First-principles data

With DFT (r2SCAN), we obtain for AlLi₃GeO₅ in No. 33 an elastic stiffness constant C44 of 59.0 GPa, an elastic stiffness constant C55 of 50.7 GPa and an elastic stiffness constant C66 of 50.8 GPa.
Calculations on NbBa₃P₃O in No. 62 (at T = 300 K) with r2SCAN+rVV10 yield an a-axis lattice thermal conductivity of a single 100 nm grain of 1.8 W/(m K), an intragrain lattice thermal conductivity along b for a grain size of 100 nm of 1.8 W/(m K) and a c-axis lattice thermal conductivity of a single 100 nm grain of 0.91 W/(m K).
Calculations on ZrInF₅ in No. 14 with DFT (r2SCAN) yield an ω_max of 621 cm-1, a phonon band centre of 245 cm-1, a Debye temp. (from avg. phonon frequency) of 470 K, a width of the largest phonon bandgap of 23 cm-1, a ZPE of 45.5 meV atom⁻¹ and a specific heat at constant volume at 298 K of 0.501 kJ/(kg K).
With HSE06 with spin–orbit coupling, we obtain for holes in Sc₂C₃O₉ in No. 199 (remark: The holes are so heavy that they may hop rather than move in bands, which the calculation assumes) a max. power factor/τ (T = 300 K) of 7.1 ×10¹⁰ W/(m K² s), a max. power factor/τ (T = 600 K) of 8.0 ×10¹⁰ W/(m K² s) and a max. power factor/τ (T = 900 K) of 8.0 ×10¹⁰ W/(m K² s).
Calculations on BaGeO₃ in No. 189 with DFT (r2SCAN) yield a largest longitudinal component of the piezoelectric stress tensor in any direction of 0.08 C m⁻², a maximum d33 over all directions of 2.0 pC/N, a max. piezo charge constant d (shear mode) of 3.9 pC/N, a magnitude of the hydrostatic piezoelectric coefficient dh of 0.0 pC/N, a highest longitudinal piezoelectric coefficient g of 27.0 mV m/N and a maximum k_t² of 0.1 %.
Calculations on In₄MgCaS₈ in No. 160 with DFT (r2SCAN) yield an rms displacement of S along c at 298 K of 0.116 Å and an rms displacement of S perpendicular to c at 298 K of 0.115 Å.
Calculations on TiNiCa₂O₆ in No. 148 (at T = 300 K) with r2SCAN+U yield a median mean free path (MFP) of heat-conducting phonons of 1.8 nm, a v_median of heat-carrying phonons of 2.8 km/s and a median τ of heat-carrying phonons of 0.67 ps.
Calculations on ordered Ba₀.₂₅Sr₀.₇₅O in No. 65 (at T = 300 K) with DFT (r2SCAN) yield a median mean free path (MFP) of heat-conducting phonons of 33 nm, a v_median of heat-carrying phonons of 2.9 km/s and a median τ of heat-carrying phonons of 11 ps.
Calculations on VMnF₄ in No. 65 with r2SCAN+U yield an energy above the convex hull of 3 meV atom⁻¹ and a crystallographic density Dx of 3.91 g/cm^3.
With DFT (r2SCAN), we obtain for high-temperature BaSiO₃ (remark: signs depend on the cell's orientation) a r63^el of -0.10 pm/V, a r41^el of -0.10 pm/V and a r52^el of -0.10 pm/V.
Calculations on Cr₄SiSe₈ in No. 216 with r2SCAN and PBEsol+U (remark: signs depend on the cell's orientation) yield a piezoelectric constant d14 of -3.8 pC/N.
Calculations on rock-salt SrSe (at T = 300 K) with r2SCAN+rVV10 yield a cubic force at classical thermal amplitudes (% of harmonic) of 17, a four-phonon share of heat-carrying phonon scattering in per cent of 20 and a tunnelling contribution as a percentage of thermal conductivity of 0.00.